Calculated properties

At the r2SCAN+rVV10 level, adsorption of HF on bare hexagonal La2O3(0001) (coverage 0.83 per nm², reacted: split into F (on La) and H (on O), 1 F-H bond opened) shows a shortest bond from adsorbate F to surface La of 2.48 Å and a shortest bond from adsorbate H to surface O of 0.96 Å.